When trigonal BeRe2O8 (P-3m1, trigonal) is calculated with HSE, the theoretical min. direct gap is 5.23 eV.